Simulation summary

Compound  Symmetry  Theory  Result
Mg2Pd5Pt5  C2/m  r²SCAN  d_NN(Mg–Pd) 2.70 Å; d_NN(Mg–Pt) 2.70 Å; d_NN(Pd–Pt) 2.73 Å; d_NN(Pd–Pd) 2.76 Å
Ca2Pt3Si  P63/mmc  r²SCAN  d_NN(Pt–Si) 2.58 Å; d_NN(Ca–Pt) 3.00 Å
Sc2MgCoC  P4/mmm  r²SCAN  d_NN(Co–C) 1.83 Å; d_NN(Sc–C) 2.33 Å; d_NN(Sc–Mg) 2.97 Å
AgSn2TeS3  R-3m  r2SCAN+rVV10  d_NN(Ag–S) 2.45 Å; d_NN(Sn–S) 2.58 Å; d_NN(Sn–Te) 2.95 Å
SrCuGe3  I4mm  r²SCAN  d_NN(Cu–Ge) 2.44 Å; d_NN(Sr–Ge) 3.31 Å
TlAgCdCl6  P-31c  r2SCAN+rVV10  d_NN(Tl–Cl) 2.61 Å; d_NN(Cd–Cl) 2.63 Å; d_NN(Ag–Cl) 2.72 Å
CaNi5B2  Immm  r²SCAN  d_NN(Ni–B) 1.98 Å; d_NN(Ca–B) 2.87 Å
Ag2NiCl6  Pnnm  r2SCAN+U  d_NN(Ni–Cl) 2.34 Å; d_NN(Ag–Cl) 2.44 Å
Ti4Mo2C3P3  C2/c  r²SCAN  d_NN(Mo–C) 2.12 Å; d_NN(Ti–C) 2.13 Å; d_NN(Ti–P) 2.48 Å
CrHfSnO6  P-31c  r2SCAN+U  d_NN(Cr–O) 1.92 Å; d_NN(Hf–O) 2.07 Å; d_NN(Sn–O) 2.09 Å
RbO2H2F  P-421m  r²SCAN  d_NN(O–H) 1.00 Å; d_NN(H–F) 1.51 Å; d_NN(Rb–F) 2.73 Å; d_NN(Rb–O) 2.95 Å
ordered Sr0.5Ca0.5Sn3  P-6m2  r²SCAN  d_NN(Sn–Sn) 3.09 Å; d_NN(Ca–Sn) 3.45 Å; d_NN(Sr–Sn) 3.45 Å
Rh2GeSb  Pmc21  r²SCAN  d_NN(Rh–Ge) 2.41 Å; d_NN(Rh–Sb) 2.60 Å
CsKThBr6  P-31c  r2SCAN+rVV10  d_NN(Th–Br) 2.85 Å; d_NN(K–Br) 3.26 Å; d_NN(Cs–Br) 3.56 Å
Y3CuGe3  C2/m  r²SCAN  d_NN(Cu–Ge) 2.47 Å; d_NN(Ge–Ge) 2.67 Å; d_NN(Y–Ge) 2.93 Å
Ra4LuIr3O12  R-3m  r²SCAN  d_NN(Ir–O) 1.97 Å; d_NN(Lu–O) 2.19 Å; d_NN(Ra–O) 2.94 Å
Ca2Ag3AuGa4  P-4m2  r²SCAN  d_NN(Ag–Ga) 2.53 Å; d_NN(Au–Ga) 2.60 Å; d_NN(Ca–Ag) 3.29 Å
K2CdBe2S4  C2/m  r²SCAN  d_NN(Be–S) 2.08 Å; d_NN(Cd–S) 2.61 Å; d_NN(K–S) 3.20 Å
RbNd2CuSeS3  Cmcm  r2SCAN+rVV10  d_NN(Cu–S) 2.33 Å; d_NN(Cu–Se) 2.48 Å; d_NN(Nd–S) 2.81 Å; d_NN(Rb–Se) 3.29 Å
LaRhSi2  Cmcm  r²SCAN  d_NN(Rh–Si) 2.38 Å; d_NN(La–Si) 3.22 Å
Ti3Rh5  Cmmm  r²SCAN  d_NN(Ti–Rh) 2.51 Å
SrCuSb2  P4/nmm  r2SCAN+rVV10  d_NN(Cu–Sb) 2.61 Å; d_NN(Sb–Sb) 3.11 Å; d_NN(Sr–Sb) 3.35 Å
Sc3ZrP3  P213  r²SCAN  d_NN(Sc–P) 2.60 Å; d_NN(Zr–P) 2.63 Å
YNb2O5N  P1  r²SCAN  d_NN(Nb–N) 1.76 Å; d_NN(Nb–O) 1.82 Å; d_NN(Y–O) 2.29 Å
SrRh2Zn2  I4/mmm  r²SCAN  d_NN(Rh–Zn) 2.50 Å; d_NN(Sr–Zn) 3.23 Å
YAg3Pd4O12  Im-3  r²SCAN  d_NN(Pd–O) 2.04 Å; d_NN(Ag–O) 2.08 Å; d_NN(Y–O) 2.58 Å
Fr3NbTeS3  R3m  r2SCAN+rVV10  d_NN(Nb–S) 2.27 Å; d_NN(Nb–Te) 2.68 Å; d_NN(Fr–S) 3.62 Å
K6MnS4  P63mc  r2SCAN+rVV10  d_NN(Mn–S) 2.45 Å; d_NN(K–S) 3.11 Å
Mn5Si3  I4/mcm  r²SCAN  d_NN(Si–Si) 2.40 Å; d_NN(Mn–Si) 2.41 Å
Ni5GeB  P4/mmm  r²SCAN  d_NN(Ni–B) 2.10 Å; d_NN(Ni–Ge) 2.45 Å
NaTlBe2F6  C2/c  r²SCAN  d_NN(Be–F) 1.51 Å; d_NN(Na–F) 2.27 Å; d_NN(Tl–F) 2.75 Å
Y8ZnAs3Te4  R-3m  r2SCAN+rVV10  d_NN(Y–As) 2.86 Å; d_NN(Y–Zn) 2.86 Å; d_NN(Y–Te) 3.11 Å